Computed values

Within r2SCAN, MgC2 (space group P42/mnm) (remark: has imaginary modes; without LO-TO splitting) is found to have a highest phonon wavenumber at q = 0 (without LO–TO splitting) of 1978 1/cm. tetragonal GdZnAsO (space group P4/nmm, no. 129) was studied in r2SCAN (remark: without LO-TO splitting), where its highest phonon wavenumber at q = 0 (without LO–TO splitting) equals 485 1/cm.